Calculated properties

crystal  case  method  remark  initial-state O 1s XPS shift produced by the defect at a single atomic site 1.5 Å from its center [eV]  initial-state Si 2p XPS shift produced by the defect at a single atomic site 1.7 Å from its center [eV]  initial-state Si 2p XPS shift produced by the defect at a single atomic site 2.4 Å from its center [eV]  initial-state O 1s XPS shift produced by the defect at a single atomic site 2.5 Å from its center [eV]  mean initial-state O 1s core-level shift (CLS) in binding energy due to the defect for 2 atoms at 2.6 Å from its centre [eV]  initial-state O 1s XPS shift produced by the defect at a single atomic site 2.7 Å from its center [eV]
amorphous HfO₂ film on amorphous SiO₂  interstitial O (charge 0; 2.2 Å into the amorphous SiO2 from the interface; nearest its centre are O at 0.0 Å, O at 1.5 Å and Si at 1.7 Å) in a stack  PBEsol on HSE06 geometries  atoms' shifts narrowly missed their lab check; one small model of the interface  1.75  -0.20  0.10  0.08  0.01  0.12